First-principles data

| Crystal | Symmetry | System | Functional | Remark | Result |
|---|---|---|---|---|---|
| InAl2ScO6 | Cm | - | HSE06 | doubtful: it includes the strain energy of another functional's geometry | energy of mixing from ScAl3O6 and ScIn3O6 in the Cm structure 29.50 meV/atom |
| ordered In1.5Ga0.5O3 | R3 | neutral gallium-on-indium antisite defect (Ga_In) (site 2 of 3), calculated in a cell of 40 atoms | HSE06@PBE | - | calculated widest gap near the Fermi level 2.530 eV; calculated gap between filled and empty levels 2.530 eV |
| ordered Cd0.5Hg0.5Se0.5Te0.5 | P3m1 | neutral missing selenium atom (v_Se), 36-atom cell, μi = μi(pure element) | PET-OMat-S+D3(BJ) (machine-learned potential) | - | formation energy 1.64 eV |
| ordered SnS0.5Te0.5 | R-3m | (11-20) surface plane, slab thickness = 4.3 Å | PBEsol | - | ionization potential 4.79 eV |